DFT results

PBE+D3(BJ) gives Zr4S5SeTe2 (space group P3m1) (at 2 GPa) a lattice parameter a of 3.590 Å, a ρ of 5.305 g cm⁻³ and an avg. NN distance rNN of 2.616 Å.